{"formula": "Ca12SiGe3O4", "sg": "Pmm2", "xc": "HSEsol", "remark": "doubtful: it includes the strain energy of another functional's geometry", "mixing enthalpy with respect to Imma Ca3SiO and Imma Ca3GeO [meV per atom]": -0.137}